| formula | symmetry | case | functional | remark | result | lab value |
|---|---|---|---|---|---|---|
| LiMgH<sub>3</sub> | R3c | (11-20) facet, film thickness 5.0 Å | DFT-PBE | - | theoretical E<sub>g</sub>^dir 3.159 eV | - |
| TaSiC<sub>2</sub> | P3m1 | (11-20) facet, film thickness 9.7 Å | SevenNet-l3i5 (machine-learned potential) | - | surface energy per unit area 1.64 J/m2 | - |
| C14 TaCo<sub>2</sub> | - | (10-10) facet, film thickness 12.2 Å | DFT-r2SCAN | - | theoretical VBM–CBM gap 0.00 eV | - |
| HfZr<sub>3</sub>S<sub>2</sub>Se<sub>6</sub> | Pm | neutral V<sub>Se</sub> defect (site 2 of 6), 24-atom supercell, elemental reference states | SevenNet-0+D3(BJ) (machine-learned potential) | - | formation energy 2.74 eV | - |
| PdNi | R-3m | (11-20) facet, film thickness 8.1 Å | DFT-PBEsol | - | work function 4.76 eV | - |
| Ge<sub>2</sub>As<sub>2</sub>Te<sub>5</sub> | P-3m1 | - | rev-vdW-DF2 | - | cell parameter a 4.149 Å; lattice parameter c 16.68 Å | a = 4.084, c = 17.01 Å (trigonal) |
| BiSbSeTe2 | C2/m | sheet, 2 layers | MACE-MPA-0+D3(BJ) (machine-learned potential) | - | energy of cleavage 0.43 J/m2 | - |
| BaAu<sub>2</sub> | P6/mmm | (11-20) facet, film thickness 7.2 Å | DFT-r2SCAN | doubtful | electronic DOS in a window of about ±0.2 eV centered on the Fermi energy 0.251 states/eV per atom | - |